Simulation summary

methylated amorphous SiO2 with 2.8 Si-CH3/nm² and 1.4 OH/nm² (model of SiOCH), reaction O-[C3H9Si]* + AlEt3 → O-AlEt2* + [C3H9Si]Et (AlEt3 = triethylaluminium) at a full inhibitor layer of (dimethylamino)trimethylsilane (bound by SiMe3(NMe2) + H* → SiC3H9* + C2H7N; 0.7 per nm²), 1.45 nm² surface unit cell
functional: r²SCAN+rVV10
remark: one patch of a glass that a learned potential made; the slab may have a lower form
Bader charge of the reacting O atom at the transition state: -1.73 e
Bader charge of the reacting Si atom at the transition state: 2.87 e
Bader charge of the reacting Al atom at the transition state: 2.41 e
Bader charge of the reacting C atom at the transition state: -0.69 e